PBE+D3(BJ) gives trigonal In₂Ga₂SSe₃ (space group P3m1) (-2% equibiaxial strain in (0001)) a lattice strain Δd/d0 of the (0001) planes of 1.278 %.
PBE+D3(BJ) predicts that trigonal VSnS₂Se₂ (space group P3m1) (-1.6% equibiaxial strain in (0001)) has a lattice strain Δd/d0 of the (0001) planes of 1.440 %.
GGA-PBEsol predicts that rhombohedral HfZrSe₄ (hafnium zirconium selenide) (space group R3̄m) (+1.5% equibiaxial strain in (0001)) has a lattice strain Δd/d0 of the (0001) planes of -0.889 %.
rVV10 gives trigonal Sc₂Ge₂Te₅ (space group P3̄m1) (-1% equibiaxial strain in (0001)) a lattice strain Δd/d0 of the (0001) planes of 0.745 %.
GGA-PBEsol predicts that rhombohedral SnSi₄Ge₅ (space group R3m) (-0.75% equibiaxial strain in (0001)) has a lattice strain Δd/d0 of the (0001) planes of 0.359 %.
GGA-PBEsol gives rhombohedral NaSn₂As₂ (sodium tin arsenide) (space group R3̄m) (+0.5% equibiaxial strain in (0001)) a lattice strain Δd/d0 of the (0001) planes of -0.369 %.
r²SCAN gives rhombohedral TiWVC₂ (titanium tungsten vanadium carbide) (space group R3m) (+3.6% equibiaxial strain in (0001)) a lattice strain Δd/d0 of the (0001) planes of -2.207 %.
GGA-PBEsol predicts that CdHgS2 (space group P3m1) (+0.75% biaxial strain in the (0001) plane) has a lattice strain Δd/d0 of the (0001) planes of -0.705 %.
GGA-PBEsol predicts that trigonal Ga₃Al₃N₃As₂P (space group P31m) (-2.4% equibiaxial strain in (0001)) has a lattice strain Δd/d0 of the (0001) planes of 1.285 %.
LDA gives CoBi2GeO6 (space group R3) (-2.25% biaxial strain in the (0001) plane) a lattice strain Δd/d0 of the (0001) planes of 2.670 %.
GGA-PBEsol predicts that rhombohedral LaY₃O₆ (lanthanum yttrium oxide) (space group R3) (-0.5% equibiaxial strain in (0001)) has a lattice strain Δd/d0 of the (0001) planes of 0.578 %.
r2SCAN+D3(BJ) predicts that trigonal Ga₈Se₅S₃ (space group P3m1) (+0.5% equibiaxial strain in (0001)) has a lattice strain Δd/d0 of the (0001) planes of -0.262 %.
PBE+D3(BJ) predicts that trigonal In₃GaSe₂S₂ (space group P3m1) (-3% equibiaxial strain in (0001)) has a lattice strain Δd/d0 of the (0001) planes of 1.743 %.
PBE+D3(BJ) predicts that trigonal InGa₃Te₄ (indium gallium telluride) (space group P3m1) (+4.5% equibiaxial strain in (0001)) has a lattice strain Δd/d0 of the (0001) planes of -2.689 %.
GGA-PBEsol gives trigonal CuAlTe₂ (copper aluminum telluride) (space group P3m1) (-0.5% equibiaxial strain in (0001)) a lattice strain Δd/d0 of the (0001) planes of 0.292 %.
GGA-PBE gives rhombohedral GeSi₅C₅Sn (space group R3) (+1% equibiaxial strain in (0001)) a lattice strain Δd/d0 of the (0001) planes of -0.194 %.
PBE+D3(BJ) predicts that ε-InSe (space group P6̄m2) (+3% equibiaxial strain in (0001)) has a lattice strain Δd/d0 of the (0001) planes of -2.557 %.
r²SCAN gives rhombohedral PtBiSb (platinum bismuth antimonide) (space group R3) (-1.5% equibiaxial strain in (0001)) a lattice strain Δd/d0 of the (0001) planes of 1.535 %.
GGA-PBEsol gives rhombohedral Li₂CdZnP₂ (lithium cadmium zinc phosphide) (space group R3m) (-2% equibiaxial strain in (0001)) a lattice strain Δd/d0 of the (0001) planes of 0.977 %.
GGA-PBEsol predicts that rhombohedral Sc₄InN₅ (scandium indium nitride) (space group R3̄m) (+1.6% equibiaxial strain in (0001)) has a lattice strain Δd/d0 of the (0001) planes of -0.790 %.
PBE+D3(BJ) predicts that hexagonal TaMo₃Se₈ (tantalum molybdenum selenide) (space group P6̄m2) (+1.6% equibiaxial strain in (0001)) has a lattice strain Δd/d0 of the (0001) planes of -0.570 %.
GGA-PBE gives trigonal K₃S₂O (space group P3) (+1.6% equibiaxial strain in (0001)) a lattice strain Δd/d0 of the (0001) planes of -1.123 %.
GGA-PBE predicts that quartz (SiO₂) (space group P3₁21) (-1% equibiaxial strain in (0001)) has a lattice strain Δd/d0 of the (0001) planes of 0.178 %.
GGA-PBEsol gives HfMoCN (space group P3m1) (-2% biaxial strain in the (0001) plane) a lattice strain Δd/d0 of the (0001) planes of 0.687 %.
rev-vdW-DF2 gives hexagonal WCrTe₄ (tungsten chromium telluride) (space group P6̄m2) (+1.2% equibiaxial strain in (0001)) a lattice strain Δd/d0 of the (0001) planes of -1.456 %.
r²SCAN predicts that hexagonal BaHfSi₃O₉ (space group P6̄c2) (+1.6% equibiaxial strain in (0001)) has a lattice strain Δd/d0 of the (0001) planes of -1.284 %.
GGA-PBEsol predicts that hexagonal MnFeGe (manganese iron germanide) (space group P6₃/mmc) (-0.5% equibiaxial strain in (0001)) has a lattice strain Δd/d0 of the (0001) planes of 0.244 %.
LDA gives rhombohedral Sn₄S₅Se₃ (space group R3m) (-1.6% equibiaxial strain in (0001)) a lattice strain Δd/d0 of the (0001) planes of 0.719 %.
rev-vdW-DF2 gives FeNbSe4 (space group P-6m2) (+2.4% biaxial strain in the (0001) plane) a lattice strain Δd/d0 of the (0001) planes of -1.101 %.
GGA-PBEsol predicts that Sr3CoIrO6 (space group R-3c) (+1.5% biaxial strain in the (0001) plane) has a lattice strain Δd/d0 of the (0001) planes of -0.851 %.
PBE+D3(BJ) gives BiSb3SeTe5 (space group R3m) (+2% biaxial strain in the (0001) plane) a lattice strain Δd/d0 of the (0001) planes of -2.138 %.
rVV10 gives rhombohedral Ge₂C₃ (space group R3m) (-2% equibiaxial strain in (0001)) a lattice strain Δd/d0 of the (0001) planes of 0.345 %.